When an O atom (bonded to 3 Si at 1.82 to 1.84 Å; 0.3 Å from the defect's centre; 2.5 Å into the 4H-SiC from the interface) at a C vacancy (charge +1; spin moment 1 μB; 2.2 Å into the 4H-SiC from the interface) in a stack of 4H-SiC(11-20) with an overlayer of SiO2 is calculated with PBEsol ΔSCF on HSE06 geometries (remark: atoms' shifts narrowly missed their lab check; one small model of the interface; atoms move off their sites), the initial-state O 1s binding energy shift relative to the same atom in the defect-free structure is 2.56 eV and the contribution of final-state screening to the oxygen 1s XPS shift compared with the same atom without the defect is -0.82 eV. We ran r²SCAN ΔSCF on a Zn atom (neighbours O at 1.97, 2.03, 2.04, 2.12 and 2.48 Å; nearest metal Ga at 2.87 Å) in amorphous Ga-Zn-O with Ga:Zn = 1:1 (defect-free, quenched sample 7) (remark: not checked against measurements; a learned potential made the glass) and found that its Zn 2p core-level binding energy shift relative to the Zn average in the defect-free film is 0.28 eV. We ran r²SCAN+rVV10//rev-vdW-DF2 on the reaction Ni(cyclo[CCHCHCHCH])(NO)* → Ni(NO)* + cyclo[CCHCHCHCH]* on Ni/Si-terminated NiSi(010) (axes b < a < c) (remark: the same calculation in rev-vdW-DF2 missed its lab check; an adsorbate's ring lies on the surface, and has nearly left its metal) and found that its barrier height from the adsorbed reactant to the transition state is 0.08 eV. When Ca_Al-La_Al in sapphire (aluminum(III) oxide) (in its lowest form at each charge) is calculated with DD-r²SCAN (remark: the supercell may bias an open shell's anisotropy; not checked against measurements), the lowest principal value of the force dipole tensor at defect charge q = 0 (positive when it dilates the crystal) is 32.7 eV, the median of the three elastic dipole tensor eigenvalues for the defect with charge 0 (positive when the crystal tends to expand) is 53.6 eV and the elastic dipole tensor, max. principal value (q = 0, > 0 for expansion) is 62.3 eV. When one impact of a neutral 25 eV Ar atom on Mo(110) surface with θ_O = 0.5 ML in threefold hollow sites and (2×1) order (incident along the normal, aimed at a point 0.1 Å from the highest atom, which is O, on a line that passes 0.10 Å from O 1.1 Å above the top and 1.65 Å from Mo at the top, slab at 0 K, at the moment of the greatest force on the projectile) is calculated with r²SCAN (remark: not checked against measurements; one trajectory, not a mean), the potential energy V (zero for the slab at rest with the projectile far away) is 11.50 eV. We ran PBEsol ΔSCF on r²SCAN geometries on C_O-La_Hf in hafnium zirconate in Pc (polar orthorhombic phase, Hf and Zr in alternate (001) planes, charge -1, on the O site with 2 Hf at 2.12 to 2.24 Å and 2 Zr at 2.15 to 2.26 Å, atom: C with 1 O at 1.55 Å, 2 Zr at 2.12 to 2.36 Å, 1 Hf at 2.13 Å and 1 La at 2.47 Å, part of the defect) (remark: such values missed their lab check) and found that its C 1s core-level binding energy shift relative to substitutional C on the O site in charge state -2 is 2.48 eV. When (10-10) cleavage of zirconium disulphide in P-3m1 (1T polytype, cut between atomic planes 1.06 Å apart, with S outermost on both sides) is calculated with r²SCAN+rVV10, the normal traction Tn at rigid opening δ = 1.05 Å is 10.5 GPa, the normal traction Tn at rigid opening δ = 1.4 Å is 6.92 GPa, the normal traction Tn at rigid opening δ = 1.9 Å is 3.67 GPa, the normal traction Tn at rigid opening δ = 2.6 Å is 1.65 GPa and the normal traction Tn at rigid opening δ = 3.6 Å is 0.60 GPa. When an I atom (bonded to Ti, and to Si of the surface; one of 3 alike) of intact adsorbed TiI4 on bare Si(100), with buckled dimers (p(2×2)) (coverage 0.85 per nm²) is calculated with r²SCAN ΔSCF on r²SCAN+rVV10 geometries (remark: not checked against measurements; at best metastable, as a reacted form is lower; less sure, as electrons probably drifted into a level that the hole pulls down), the core-level I 3d5/2 binding-energy shift (relative to I bonded to Ti in gaseous titanium tetraiodide) is -1.00 eV and the final-state (screening) part of the I 3d5/2 shift (relative to I bonded to Ti in gaseous titanium tetraiodide) is -1.70 eV. We ran HSE06 on Ge_Si-Sn_Si in α-quartz silicon(IV) oxide in P3_221 (charge -1, spin 1/2, about C1 symmetry, nucleus: O with 1 Si at 1.59 Å and 1 Sn at 2.02 Å, 2.02 Å from the atom with the most spin) (remark: a lower, rearranged state exists) and found that its isotropic hyperfine interaction with the oxygen-17 nucleus is -118 MHz, its axial component of the ¹⁷O hyperfine tensor, (A∥ − A_iso)/2 is -24.9 MHz, its net spin within the atom's Voronoi cell is 0.156 electrons, its s contribution to the site's PAW-sphere spin magnetisation is 0.014 electrons and its spin-up minus spin-down p occupation in the atom's PAW sphere is 0.121 electrons. When Sn diffusion along the Σ7 (21-30)[0001] symmetric tilt grain boundary in hcp Ru is calculated with RPBE (remark: the same calculation in r2SCAN missed its lab check), the Sn_Ru–V_Ru pair migration barrier along [0001] is 2.31 eV, the Sn_Ru–V_Ru pair migration barrier along [4-510] is 3.22 eV, the Em(Sn_i) along [0001], interstitial or interstitialcy is 1.83 eV and the Em(Sn_i) along [4-510], interstitial or interstitialcy is 3.08 eV. When Ru(CH3C(CH)C(CH2)CH3)(CO)3* → Ru(CO)3* + CH3C(CH)C(CH2)CH3* on the Al/Ru-terminated RuAl(110) surface is calculated with harmonic transition-state theory on RPBE//rev-vdW-DF2 (remark: the barrier may be far too high, as the path may not begin at the reactant's lowest pose), the log10 kf(200 °C) in s⁻¹ is 7.5, the log10 kf(300 °C) in s⁻¹ is 8.7, the log10 kf(400 °C) in s⁻¹ is 9.5 and the log10 of the site-normalized backward rate constant in s⁻¹ at unit coverages, 300 °C is 7.2. When N on O's site next to P on Si's site in ZrSiO4 in I41/amd (charge +1, spin 1/2, about Cs symmetry) is calculated with HSE06, the net spin magnetization summed over all N sites is 0.84 electrons, the net spin magnetization summed over all O sites is 0.16 electrons, the net spin magnetization summed over all P sites is 0.01 electrons, the net spin magnetization summed over all Si sites is 0.00 electrons and the net spin magnetization summed over all Zr sites is -0.02 electrons. We ran r²SCAN on the point defect Ag_Zn in zinc-blende ZnS in F-43m (in its lowest form at each charge) (remark: not checked against measurements) and found that its isotropic elastic dipole in charge state -1 with the Fermi level at the VBM (positive for lattice expansion) is 3.2 eV. We ran r²SCAN+rVV10//rev-vdW-DF2 on the surface step H2* → 2 H* over Al-terminated Al3Ti(110) carrying 11.4 Cl per nm² (1.4 nm² cell) (remark: the same calculation in rev-vdW-DF2 missed its lab check on clean surfaces' barriers; the surface itself rearranges; the layer rearranges into a lower form than its reference; an adsorbed state may be short-lived; the layer has a lower arrangement that the search missed; the barrier may be far too high, as the path may not begin at the reactant's lowest pose; may include a further rebuilding of the surface; a lower path may have been missed; DFT didn't follow the whole path) and found that its reverse Ea relative to isolated adsorbed products is 1.38 eV. We ran RPBE ΔSCF on r²SCAN+rVV10 geometries on a surface Ir atom (bonded to 9 Ir, and to Br of the adsorbate; 0.1 Å above the adsorbate-free surface's top heavy atom; one of 3 alike) beside intact adsorbed SiBr4 on bare Ir(111) surface (coverage 0.98 per nm²) (remark: its lab check passed, but had no case like this; at best metastable, as a reacted form is lower) and found that its EB(Ir 4f7/2) (EF = 0, calibrated to one experimental line) is 60.61 eV and its Ir 4f7/2 BE shift from the substrate signal is -0.20 eV. We ran rev-vdW-DF2//r²SCAN+rVV10 on the reaction Mg(CH3)* + F* → Mg vacancy + MgF(CH3)(g) at a top Mg atom (originally bonded to 3 O and 3 F) on fluorinated MgO(111), with 13.1 F per nm² (1.22 nm² cell) (remark: not checked against measurements) and found that its etch product desorption energy is 5.17 eV.